Calculated properties

| Crystal | Space group | System | Method | Remark | Result |
|---|---|---|---|---|---|
| MoVSe4 | P-3m1 | In_V, substituted fraction x = 1/6 | rVV10 | - | density of states within about 0.4 eV of the Fermi level 0.348 states/eV per atom; spin polarisation near the Fermi level 7.21 %; net spin moment of the cell 4.28 μB; largest spin moment on one atom 0.969 μB |
| K2CaSnO4 | P2/m | K_Ca⁰, 32 atoms per supercell | r²SCANh | - | calculated widest gap near the Fermi level 2.967 eV; calculated gap between filled and empty levels 0.290 eV; net spin moment of the cell 1 μB; largest spin moment on one atom 0.206 μB |
| Mg2Y3In (110) | P4/mmm | 10.6 Å thick layer | GGA-PBEsol | - | density of states within about 0.2 eV of the Fermi level 1.248 states/eV per atom |
| Ba6PtS5 (010) | C2/m | 6.7 Å thick layer | rev-vdW-DF2 | doubtful: it includes the strain energy of another functional's geometry | surface energy 0.91 J/m2 |